First-principles data

RPBE on rescaled r2SCAN geometries run on single Br atom inserted into amorphous Ti42Si8N50, averaged over cells, excluding ZPE (remark: not checked against measurements; the glass itself settled at a site, which makes this unsure; a most stable site has a host atom moved to another place, and a lower one may have been missed; a cell of the glass isn't fully settled; a site's energy may be too low, if the glass itself settled; a learned potential made the glass) finished: dissolution energy per atom from gaseous Br2 at the most stable site = -0.57 eV
DFT-r2SCAN run on an extra C atom in amorphous Ti42C17N41, mean over cells, without zero-point energy (remark: not checked against measurements; the glass itself settled at a site, which makes this unsure; a most stable site has a host atom moved to another place, and a lower one may have been missed; a learned potential made the glass) finished: solution energy at the most stable site per atom, relative to diamond = 0.10 eV
RPBE on rescaled r2SCAN geometries run on an extra O atom in amorphous Ni50Zr50, in one cell, at the most stable site, with nearby atoms Zr 2.25, Zr 2.32, Zr 2.33, Zr 2.33, Zr 2.33, Zr 2.35 Å away, without zero-point energy (remark: not checked against measurements; a site's energy may be too low, if the glass itself settled; a most stable site has a host atom moved to another place, and a lower one may have been missed; a learned potential made the glass) finished: solution energy per atom at the energetically most favourable site, relative to spin-triplet O2(g) = -4.63 eV
DFT-r2SCAN run on single B atom inserted into amorphous TaN, single cell, most stable site, Ta neighbors at 2.18, 2.21, 2.21, 2.25, 2.30, 2.37 Å, ZPE not included (remark: not checked against measurements; a most stable site has a host atom moved to another place, and a lower one may have been missed; a learned potential made the glass) finished: minimum solution energy over sites, per atom, relative to α-rhombohedral B = -0.72 eV
RPBE on rescaled r2SCAN geometries run on single F atom inserted into amorphous Ta4N, averaged over cells, excluding ZPE (remark: not checked against measurements; a most stable site has a host atom moved to another place, and a lower one may have been missed; a learned potential made the glass) finished: dissolution energy per atom from gaseous F2 at the most stable site = -2.65 eV
RPBE on rescaled r2SCAN geometries run on single H atom inserted into amorphous W36Si14N50, in one cell, at the most stable site, with nearby atoms N 1.03, Si 2.31, W 2.59 Å away, without zero-point energy (remark: not checked against measurements; a learned potential made the glass) finished: dissolution energy per atom from gaseous H2 at the most stable site = -0.23 eV
DFT-r2SCAN run on an extra O atom in amorphous Ni55W45, in one cell, at the most stable site, with nearby atoms W 2.07, W 2.07, Ni 2.09, W 2.09, W 2.23 Å away, without zero-point energy (remark: not checked against measurements; the glass itself settled at a site, which makes this unsure; a most stable site has a host atom moved to another place, and a lower one may have been missed; a learned potential made the glass) finished: solution energy per atom at the energetically most favourable site, relative to spin-triplet O2(g) = -2.17 eV
RPBE on rescaled r2SCAN geometries run on single O atom inserted into amorphous Mo2C, one cell, most stable site, distances to neighboring Mo atoms 2.05, 2.06, 2.10 and 2.11 Å, without ZPE correction (remark: not checked against measurements; a most stable site has a host atom moved to another place, and a lower one may have been missed; a learned potential made the glass) finished: solution energy per atom at the energetically most favourable site, relative to spin-triplet O2(g) = -1.92 eV
RPBE on rescaled r2SCAN geometries run on single F atom inserted into amorphous WN, in one cell, at the most stable site, with nearby atoms W 2.22, W 2.25, W 2.26, N 2.48 Å away, without zero-point energy (remark: not checked against measurements; a cell of the glass isn't fully settled; a most stable site has a host atom moved to another place, and a lower one may have been missed; a learned potential made the glass) finished: dissolution energy per atom from gaseous F2 at the most stable site = -2.16 eV
PBEsol on rescaled r2SCAN geometries run on single C atom inserted into amorphous Mo2C, single cell, most stable site, Mo neighbors at 2.06, 2.09, 2.11, 2.13, 2.13, 2.23 Å, ZPE not included (remark: not checked against measurements; a learned potential made the glass) finished: solution energy at the most stable site per atom, relative to diamond = -0.59 eV